CdSi7P2 (I-4m2) by DFT-HSE06 => calculated E$_{gap}$ 0.55 eV
SnBi$_{2}$AgTlSe$_{2}$S$_{3}$ (No. 156) by DFT-HSE06 => calculated E$_{gap}$ 0.46 eV